Compound	Case	Functional	Result
α-aluminum fluoride	carbon substitutional on fluorine	DD-RSH-CAM	distance from the C atom to its nearest neighbour, Al (charge -3) 1.97 Å; displacement of the C atom from the lattice site (charge -3) 1.06 Å
B3 aluminum antimonide	carbon in an interstitial position	r2SCAN+rVV10	distance from the C atom to its nearest neighbour, Al (charge +1) 1.94 Å; distance from the C atom to its nearest neighbour, Al (charge -1) 1.95 Å; distance from the C atom to its nearest neighbour, Al (charge -2) 1.91 Å